Calculations on h-boron nitride (P63/mmc) (uniaxial strain ε = +0.5% along [1-100]) with non-SCC DFTB+LJ (tight binding) yield a calculated Eg of 3.40 eV. Measurements on unstrained BN (hexagonal, P63/mmc) find a band gap of 6.0 eV.

Calculations on C8H18N2Te4 (C2/m) with HSE06+D3 yield a calculated Eg of 1.31 eV.

Calculations on Cu2MoSe4 (I-42m) ([100]–[001] shear strain: +1.2%) with HSE06 yield a calculated Eg of 1.55 eV.

Calculations on YCoC (P42/mmc) with HSE06 yield a calculated Eg of 0.00 eV. Measurements on it find a band gap of 0 eV (a metal, no gap).

Calculations on C10H4F3NO2S (P21/c) (under 2 GPa) with DD-r2SCANH yield a calculated Eg of 5.10 eV.

With HSE06, we obtain for CoNi2Pt3Al6 (Pm) a calculated Eg of 0.00 eV.

Calculations on Mg3Nb6O11 (P-3m1) ((0001) plane strained biaxially by -1.5%) with MGGAC yield a calculated Eg of 0.55 eV.

With OFR2, we obtain for ordered Ga0.6Al0.4P0.8Sb0.2 (Imm2) ((001)-plane biaxial strain: +4.5%, cell clamped out of plane) a calculated Eg of 0.74 eV.

With HSE06, we obtain for β-plumbous oxide (Pbcm) ((100) plane strained biaxially by +1.2%) a calculated Eg of 2.97 eV. Measurements on unstrained PbO (massicot (β), Pbcm) find a band gap of 2.8 eV (approximate value).

With r2SCAN+rVV10, we obtain for NiPd2Sn4 (Cm) (-4.5% biaxial strain in the (010) plane) a calculated Eg of 0.00 eV.

Calculations on RuRh8 (I4/mmm) with MS2 yield a calculated Eg of 0.00 eV.

With HSEsol, we obtain for GaAl5As4Sb2 (P3m1) ([0001]–[1-100] shear strain: +1.8%) a calculated Eg of 0.54 eV.

Calculations on La2Au2Cu (C2/m) with r2SCAN+SOC yield a calculated Eg of 0.00 eV.

Calculations on 6H-Ba3SrTa2O9 (under 6 GPa) with B3PW91 yield a calculated Eg of 6.00 eV.

Calculations on Y2SnTe4 (P1) (atomic ordering with Cm symmetry) with HSE06 yield a calculated Eg of 1.12 eV.

With HSE06, we obtain for CaLa3Au2Si2 (P1) a calculated Eg of 0.00 eV.

With HSE06, we obtain for CoTi2S4 (C2/m) (under 6 GPa) a calculated Eg of 0.00 eV.

Calculations on Sr2IrAl2 (C2/m) (with the lattice vectors of Sr2IrGa2) with HSE06 yield a calculated Eg of 0.00 eV.

With MN12-SX, we obtain for As2SSe2 (C2/m) (under 0.5 GPa) a calculated Eg of 1.30 eV. Experiment gives As2SSe2 (amorphous) at ambient pressure an optical gap of 1.62 eV (298 K, photon energy where absorption coefficient is about 8 cm-1, optical transmission).

Calculations on AgCuBr6 (P312) with PBEsol+DMFT yield a calculated Eg of 0.00 eV.

Calculations on GdPdAl (Pnma) with HSE06 yield a calculated Eg of 0.00 eV.

With HSE06, we obtain for Ta3Nb2Fe (Cmmm) (antiferromagnetic order between adjacent (010) planes) a calculated Eg of 0.00 eV.

With AM05, we obtain for LaLuAu2O6 (R32) a calculated Eg of 0.00 eV.

Calculations on ZrNH (P4/nmm) with LAK yield a calculated Eg of 0.73 eV.

Calculations on Mg4In3Ge (P4/mmm) with HSE06 yield a calculated Eg of 0.00 eV.

With HSE06, we obtain for Sc4SnSe3 (Cmmm) (with the lattice vectors of Sc4GeSe3) a calculated Eg of 0.00 eV.

Calculations on Y2WMoSi2C (Cm) (uniaxial strain ε = -2% along [001]) with HSE06 yield a calculated Eg of 0.00 eV.

With PBEsol+DMFT, we obtain for CaCoAuSi2 (I-4m2) a calculated Eg of 0.00 eV.

With HSE06, we obtain for stannite Cu2ZnGeSe4 (I-42m) (+2% biaxial strain in the (100) plane, other dimensions held) a calculated Eg of 0.75 eV. When unstrained Cu2ZnGeSe4 (phase not stated) is measured, the band gap is 1.63 eV (direct).

With HSE06+D3, we obtain for stannic selenide (R-3m) (ε = +3% along [11-20], all other strain components zero) a calculated Eg of 1.06 eV. Experimentally, unstrained SnSe2 (phase not stated) has a band gap of 1.0 eV (single crystal, indirect).

Calculations on cadmium dolomite (Mg0.5Cd0.5CO3) with mBJ yield a calculated Eg of 6.36 eV.

With evGW0@r2SCAN, we obtain for BaTa2Se2S4 (Cm) (under 0.5 GPa) a calculated Eg of 2.07 eV.